Simulation summary

With DFT-r2SCAN, we obtain for YFeNiP₂ (I4̄m2, No. 119) an electrons per atom (filled shells, P 3p) of 3.7 and a band centre from the Fermi level (filled shells, P 3p) of -5.23 eV.
With r²SCAN+rVV10, we obtain for Sb₄Te₂Se (R3̄m, No. 166) an electrons per atom (filled shells, Te 5p) of 4.2, a band centre from the Fermi level (filled shells, Te 5p) of -3.31 eV, an electrons per atom (filled shells, Se 4p) of 4.5 and a band centre from the Fermi level (filled shells, Se 4p) of -3.62 eV.